First-principles data

RbCdBiBr6 (P312), on the lattice of CsCdBiBr6
functional: HSE
elastic constant C33: 7.23 GPa
elastic constant C44: 2.33 GPa
Poisson's ratio (Hill average): 0.301
longitudinal speed of sound in a polycrystal: 1.801 km/s
transverse speed of sound in a polycrystal: 0.961 km/s
elastic Debye temperature: 91.63 K